First-principles data

1. Zr11VO24 (Pmm2), +1% biaxial strain in the (001) plane: PBE volume 11.6 Å3/atom
2. TiAlN2 (P4/mmm, tetragonal): PBEsol volume 8.9 Å3/atom
3. Al2PAs (P-4m2), +3.6% shear strain between [100] and [001]: PBE ε_s 11.0
4. ZrS2 (P21/c, monoclinic), +2.4% equibiaxial strain in (001), other strain components zero: GFN1-xTB (tight binding) (remark: doubtful) m_e* 3.35 m_0